DFT results

Be<sub>2</sub>F<sub>8</sub>PbTl<sub>2</sub> in R-3m; r2SCAN+rVV10, without spin-orbit coupling, averaged at 300 K, over all directions; average effective mass of holes 4.47 m_0
Mg<sub>2</sub>S<sub>3</sub>Zn in Fdd2; r2SCAN, averaged at 300 K, over all directions; average effective mass of holes 1.32 m_0
CaCrO<sub>4</sub>Pr in Cmc2<sub>1</sub>; r2SCAN+rVV10, without spin-orbit coupling, averaged at 300 K, over all directions; average effective mass of holes 3.09 m_0
BeSe<sub>2</sub>Zn in I-42d; r2SCAN+rVV10, without spin-orbit coupling, averaged at 300 K, over all directions; average effective mass of holes 0.63 m_0
Ag<sub>2</sub>SeSiTe<sub>2</sub> in Cmc2<sub>1</sub>; r2SCAN+rVV10, without spin-orbit coupling, averaged at 300 K, over all directions; average effective mass of holes 0.68 m_0
SnB2O3F2 in P31m; r2SCAN+rVV10, averaged at 300 K; average effective mass of holes 1.74 m_0
CaSn(BO3)2 in R-3; a calculation of effective masses (r2SCAN on HSE06's structure, without spin-orbit coupling); average effective mass of holes 3.32 m_0; lowest hole effective mass in any crystal direction 2.50 m_0; largest principal effective mass of holes 9.56 m_0; DOS effective mass m<sub>d</sub>* for holes 9.80 m_0; separation ΔE between the top valence band and the next lower band at the hole band edge 0.32 eV; minimum splitting between the top two valence bands near the VBM 0.03 eV
Cd2ZnSe3 in Cc; r2SCAN+rVV10, without spin-orbit coupling, averaged at 300 K, over all directions; average effective mass of holes 0.75 m_0
SSeSn in P2<sub>1</sub>/c; r2SCAN+rVV10, without spin-orbit coupling, averaged at 300 K, over all directions; average effective mass of holes 0.89 m_0
CdS<sub>4</sub>Sr<sub>3</sub> in P-43m; r2SCAN, averaged at 300 K, over all directions; average effective mass of holes 10.44 m_0
O<sub>4</sub>Se<sub>3</sub>Sm<sub>4</sub> in Amm2; r2SCAN+rVV10, without spin-orbit coupling, averaged at 300 K, over all directions; average effective mass of holes 0.49 m_0
Ho<sub>6</sub>O<sub>12</sub>Os in R-3; r2SCAN+rVV10, without spin-orbit coupling, averaged at 300 K, over all directions; average effective mass of holes 4.62 m_0
Cd<sub>2</sub>SeTe<sub>3</sub>Zn<sub>2</sub> in C2; r2SCAN+rVV10, averaged at 300 K; average effective mass of holes 0.52 m_0
chalcopyrite CuBSe2 in I-42d; r2SCAN, averaged at 300 K, over all directions; average effective mass of holes 0.57 m_0
S<sub>2</sub>ScTl in P6<sub>3</sub>/mmc; r2SCAN, averaged at 300 K, over all directions; average effective mass of holes 0.37 m_0
CoO<sub>6</sub>Pb<sub>2</sub>W in C2/m; r2SCAN+rVV10, without spin-orbit coupling, averaged at 300 K, over all directions; average effective mass of holes 5.88 m_0
GaO<sub>6</sub>Sc<sub>3</sub> in Ia-3; r2SCAN+rVV10, averaged at 300 K; average effective mass of holes 7.17 m_0
GdCrO3 in Pnma; r2SCAN+U+rVV10, without spin-orbit coupling, averaged at 300 K, over all directions; average effective mass of holes 3.98 m_0
MgTe<sub>3</sub>Zn<sub>2</sub> in Cc; r2SCAN, without spin-orbit coupling, averaged at 300 K, over all directions; average effective mass of holes 0.64 m_0
monoclinic Cu<sub>2</sub>S<sub>3</sub>Si; r2SCAN, averaged at 300 K, over all directions; average effective mass of holes 1.23 m_0
Cd3SiO5 in P4/nmm; r2SCAN+rVV10, averaged at 300 K; average effective mass of holes 1.63 m_0
CuGaMnS<sub>3</sub> in C222<sub>1</sub>; r2SCAN+rVV10, without spin-orbit coupling, averaged at 300 K, over all directions; average effective mass of holes 2.06 m_0
Ag<sub>2</sub>GeS<sub>3</sub>SeZn in Cm; r2SCAN+rVV10, without spin-orbit coupling, averaged at 300 K, over all directions; average effective mass of holes 0.83 m_0
BrH<sub>2</sub>Tb in R-3m; r2SCAN, averaged at 300 K, over all directions; average effective mass of holes 0.28 m_0